Computed values

RPBE on rescaled PBEsol geometries gives the Pb impurity on the (111) surface of Cu in Fm$\bar{3}$m, no. 225 (lead coverage of one atom per 7.6 Å of step, on unreconstructed vicinal (332) with terraces of width 11.7 Å and close-packed B steps exposing triangular microfacets) (remark: the same calculation in r2SCAN+rVV10 missed its lab check; sensitive to the k-mesh) an energetic preference for the best step site over the best terrace site (positive for accumulation at steps) of 0.33 eV, a step energy change Δβ per unit length (Pb moved from terrace to step) of -42 meV/Å, a base-10 logarithm of the occupation of the most favourable step site relative to the most favourable terrace site (dilute Boltzmann approximation, 25 °C) of 5.5, a base-10 logarithm of the occupation of the most favourable step site relative to the most favourable terrace site (dilute Boltzmann approximation, 200 °C) of 3.5 and a base-10 logarithm of the occupation of the most favourable step site relative to the most favourable terrace site (dilute Boltzmann approximation, 400 °C) of 2.4.
PBEsol predicts that adsorbed N* on the (110) facet of AlNi in Pm$\bar{3}$m, no. 221 (on unreconstructed stepped (5 4 $\bar{1}$) with 10.5 Å terraces and step edges parallel to [1$\bar{1}$1], one N every 9.9 Å along the step direction) (remark: the same calculation in r2SCAN+rVV10 missed its lab check) has an energetic preference for the best step site over the best terrace site (positive for accumulation at steps) of 0.15 eV, a step energy change Δβ per unit length (N moved from terrace to step) of -15 meV/Å, a base-10 logarithm of the occupation of the most favourable step site relative to the most favourable terrace site (dilute Boltzmann approximation, 25 °C) of 2.6, a base-10 logarithm of the occupation of the most favourable step site relative to the most favourable terrace site (dilute Boltzmann approximation, 200 °C) of 1.6 and a base-10 logarithm of the occupation of the most favourable step site relative to the most favourable terrace site (dilute Boltzmann approximation, 400 °C) of 1.1.
RPBE on rescaled PBEsol geometries predicts that the solute Cu on the (111) surface of Ir in Fm-3m (unreconstructed, with the B step (close-packed, with a triangular microfacet), on the vicinal (332) surface with terraces 12.5 Å wide, one Cu per 8.1 Å of step) (remark: the same calculation in r2SCAN+rVV10 missed its lab check) has an energetic preference for the best step site over the best terrace site (positive for accumulation at steps) of 0.42 eV, a step energy change Δβ per unit length (Cu moved from terrace to step) of -51 meV/Å, a base-10 logarithm of the occupation of the most favourable step site relative to the most favourable terrace site (dilute Boltzmann approximation, 25 °C) of 7.1, a base-10 logarithm of the occupation of the most favourable step site relative to the most favourable terrace site (dilute Boltzmann approximation, 200 °C) of 4.5 and a base-10 logarithm of the occupation of the most favourable step site relative to the most favourable terrace site (dilute Boltzmann approximation, 400 °C) of 3.2.
PBEsol predicts that the Ru impurity on the (111) surface of Rh in Fm$\bar{3}$m, no. 225 (ruthenium coverage of one atom per 8.0 Å of step, on unreconstructed vicinal (332) with terraces of width 12.3 Å and close-packed B steps exposing triangular microfacets) (remark: the same calculation in r2SCAN+rVV10 missed its lab check) has an energetic preference for the best step site over the best terrace site (positive for accumulation at steps) of 0.24 eV, a step energy change Δβ per unit length (Ru moved from terrace to step) of -30 meV/Å, a base-10 logarithm of the occupation of the most favourable step site relative to the most favourable terrace site (dilute Boltzmann approximation, 25 °C) of 4.1, a base-10 logarithm of the occupation of the most favourable step site relative to the most favourable terrace site (dilute Boltzmann approximation, 200 °C) of 2.6 and a base-10 logarithm of the occupation of the most favourable step site relative to the most favourable terrace site (dilute Boltzmann approximation, 400 °C) of 1.8.